GaIn3N2Sb2 (space group Pm), +2.4% uniaxial strain along [001], other dimensions held by GGA-PBEsol -> computed band gap Eg 0.00 eV
V3Te4Se2 (space group P3m1) by MS0 -> computed band gap Eg 0.00 eV
orthorhombic ordered Sn0.3Ge0.4Si0.3 (space group Imm2), ε_biax = -0.75% in the (001) plane by HSE -> computed band gap Eg 0.72 eV
tetragonal Pd2Au2Al (space group I4/mmm) by HSE03 -> computed band gap Eg 0.00 eV
monoclinic Pb5Se6 (space group C2/m), lattice fixed to that of Sn5Se6 by OFR2 -> computed band gap Eg 0.00 eV
Cd2ZnWO6 (space group P21/c), +3% shear strain between [001] and [010] by HSE -> computed band gap Eg 3.96 eV
hexagonal Ti5As3 (space group P63/mcm) by rev-vdW-DF2 -> computed band gap Eg 0.00 eV
tetragonal La2TiN2Te2 (space group I4/mmm), lattice fixed to that of La2TiN2Se2 by GGA-PBEsol -> computed band gap Eg 0.00 eV
tetragonal NpRh2Ge2 (space group I4/mmm), +4.5% strain along the [001] axis, no transverse cell relaxation by BEEF-vdW (remark: doubtful: the cell isn't fully relaxed) -> computed band gap Eg 0.00 eV
orthorhombic CuAg3Mo2Te8 (space group F222), ε_biax = +1% in the (010) plane by GW (G0W0@r²SCAN) -> computed band gap Eg 0.79 eV
rhombohedral SrPd4O8 (space group R-3m) by WC (remark: doubtful: a missing or small moment may come from starting with too little spin, or none) -> computed band gap Eg 0.00 eV
monoclinic Bi2Si2O7 (space group C2/m), +1% (001) biaxial strain, out-of-plane dimension fixed by HSE -> computed band gap Eg 3.45 eV
Sn2ZnS3 (space group I4/mmm) by HSE (remark: doubtful) -> computed band gap Eg 0.40 eV
InAl3STe5 (space group Cm) by BEEF-vdW -> computed band gap Eg 0.99 eV
rhombohedral Ba3NiO4 (space group R-3c) by GGA-PBEsol -> computed band gap Eg 0.56 eV
RuGa2 (space group Fddd), +1% biaxial strain in the (001) plane by B3PW91 -> computed band gap Eg 1.03 eV; vs lab value: unstrained RuGa2 (Fddd): band gap = 0.42 eV (thermal gap)